DFT results

formula & symmetry & system & method & magnetic moment of Ta (in the lowest state) [μB] & relaxation volume (in the lowest state) [Å³] & shortest Ta-C distance (in the lowest state) [Å] & shortest Ta-Al distance (in the lowest state) [Å] \\
\hline
V2AlC & P63/mmc & Ta migration by the interstitial mechanism & r²SCAN & 0 & 20.5 & 2.11 & 2.74 \\